DFT results

compound, case, functional, remark, result
H-terminated Ge(100)-(2×1) with one H per dimer atom, "reaction Ge-H* + GaMe3 → Ge-GaMe2* + CH4 (ligand exchange on a hydrogen-ended surface), 1.28 nm² simulation cell", r2SCAN+rVV10, not checked against measurements, "adsorption energy before reaction (negative if bound) -0.52 eV; reaction energy (from the separated reactants to the separated products) -1.13 eV; reaction energy (from the separated reactants to the adsorbed products, before desorption) -1.30 eV; desorption energy of the gaseous product 0.16 eV"
amorphous AlOF model, "ligand transfer F* + SOCl2 → Cl* + SOFCl, which hands Cl to a top Al atom (originally bonded to 4 F and 2 O), in-plane supercell area: 1.39 nm2", RPBE//r2SCAN+rVV10, not checked against measurements; one site of one small amorphous model; the starting site has a lower form, "adsorption energy before reaction (negative if bound) 0.26 eV; reaction energy (from the separated reactants to the separated products) 0.45 eV; reaction energy (from the separated reactants to the adsorbed products, before desorption) 1.53 eV"